Sc3InN4 [C2/m] / PBEsol / volume: 11 Å³ per atom
KTlPdCl3Br [Pm] / LC-ωPBE+SOC / transverse speed of sound in a polycrystal: 1.344 km/s / elastic Debye temperature: 140.3 K
RuSbAs [Pmn2_1], same cell size and shape as NiSbAs / PBEsol / lowest optical phonon at the zone centre (negative if imaginary): 66.05 cm⁻¹
CdGaSbS [R3m], ε_biax = -2.4% in the (11-20) plane / r2SCAN / volume: 26 Å³ per atom